First-principles data

When the reaction GeH4(g) → GeH3* + H* (dissociative adsorption; GeH3 goes to the C atom and H to the Si atom) at two bonded surface atoms (bare Si and bare C) on 4H-SiC(11-20) passivated with hydrogen except at the sites involved (1.07 nm² cell) is calculated with r²SCAN+rVV10 (remark: not checked against measurements), the adsorption energy before reaction (negative if bound) is -0.42 eV, the reaction energy (from the separated reactants to the product) is -2.54 eV and the reaction energy (from the separated reactants to the product, at the best site found) is -3.08 eV.
When the recoil ejection of OH from the surface of initially bare amorphous HfO2, then modified (added HF: 2.5 per nm²) (kick along the outward normal to the group OH as a whole, which has 3 O-Hf bonds to the surface and whose O lies 1.76 Å below the highest atom, 1.19 nm² cell at 0 K) is calculated with r²SCAN molecular dynamics (remark: not checked against measurements; a learned potential made the glass), the outward kinetic energy left to the OH once it has escaped (estimated after a recoil of 8.592 eV) is 0.42 eV and the outward kinetic energy left to the OH once it has escaped (estimated after a recoil of 9.161 eV) is 1.09 eV.